First-principles data

Formula & Symmetry & Case & Functional & Remark & e²qQ/h of ⁴⁷Ti [MHz] \\
\hline
anatase TiO2 & I41/amd & Co on Ti's site, charge +2, spin 3/2, about C1 symmetry, nucleus: Ti with 6 O at 1.86 to 2.32 Å, 3.13 Å from the atom with the most spin & DD-PBE0 on HSE06 geometries & not checked against measurements; a lower, rearranged state exists & 28.3 \\
ordered Hf0.5Zr0.5O2 & Pc & Ti–Al complex (Ti_Hf–Al_Zr), polar orthorhombic phase, Hf and Zr in alternate (001) planes, charge -2, spin 1/2, about C1 symmetry, nucleus: Ti with 6 O at 2.02 to 2.20 Å, part of the defect and with the most spin & r²SCAN on HSE06 geometries & not checked against measurements & 44.9 \\
polar orthorhombic HfO2 & Pca21 & Ti substituting for Hf, charge -1, spin 1/2, about C1 symmetry, nucleus: Ti with 7 O at 2.03 to 2.39 Å, part of the defect and with the most spin & DD-PBE0 on HSE06 geometries & not checked against measurements; the electron may be partly the host's own & 58.2 \\
tetragonal SrTiO3 & - & Ag substituting for Ti, charge -2, spin 1/2, about Ci symmetry, nucleus: Ti with 6 O at 1.80 to 2.02 Å, 3.89 Å from the atom with the most spin, mean of 2 alike & DD-PBE0 on HSE06 geometries & not checked against measurements; some of the distortion may be the host's own & -31.0 \\
HfSiO4 & I41/amd & vacancy–Ti complex (v_O–Ti_Hf), charge -2, spin 1, about Cs symmetry, nucleus: Ti with 6 O at 2.21 to 2.55 Å, part of the defect and with the most spin & r²SCAN on HSE06 geometries & not checked against measurements & -16.3 \\